formula, space group, case, functional, remark, result
Te2As2S, #166, "ultrathin sheet, 2-layer-thick film", rVV10, -, computed smallest valence-to-conduction band gap at the same k-point 0.841 eV
Zn8S5SeTe2, #156, "neutral missing zinc atom (site 3 of 8), 48-atom cell, chemical potentials of the pure elements", r2SCAN, doubtful: it includes the strain energy of another functional's geometry, defect formation energy 3.22 eV
Pd5V4, #139, "(001)-oriented surface, 7.4 Å thick layer", HISS, -, DOS near E_F (about ±0.2 eV) 0.505 states/eV per atom
CaSrPb2Te4, #10, -, TM, -, volume per atom 34.3 Å³/atom
B8P2As2BiSb3, #6, -, mBEEF, doubtful: it includes the strain energy of another functional's geometry, formation enthalpy 0.21 eV per atom
Al3BiO6, #5, -, LDA, -, electron band mass 0.67 m_0
Cu12Ga3Ge, Fmm2, -, PET-OMAD-S (machine-learned potential), -, "modulus of rigidity (Hill average) 46.51 GPa; Hill-averaged Young's modulus 124.8 GPa; highest Gamma-point phonon wavenumber of the calculated cell 243.6 cm^-1; energy of mixing ΔE_mix (reference states: Cu3Ge and Cu3Ga, both in space group Pmmn) -2.456 meV/atom; Poisson's ratio (Voigt–Reuss–Hill average) 0.342; polycrystalline P-wave velocity 4.635 km s⁻¹"
CuMg5O6, #12, "iron-for-copper substitution, site fraction 1/4", PBEsol, -, ΔE_sub -1.36 eV